Calculated properties

At the rev-vdW-DF2 level, adsorbed CO on Mo(110) shows a shortest bond from adsorbate C to surface Mo of 2.00 Å, a shortest bond from adsorbate O to surface Mo of 2.31 Å and a C-O bond length within the adsorbate of 1.24 Å.